Simulation summary

Compound & Space group & Theory & Volume [Å³ per atom] \\
\hline
YWO4 & Cmmm & r2SCAN+U & 13.1 \\